Computed values

## Mg4Co7Sb6 (Im-3m)
r2SCAN results
real permittivity ε′ at 633 nm: 3.5
imaginary part of the relative permittivity at 633 nm: 21

## SnAsSe3 (P63mc)
r²SCAN+rVV10 results
real permittivity ε′ at 633 nm: 11
imaginary part of the relative permittivity at 633 nm: 26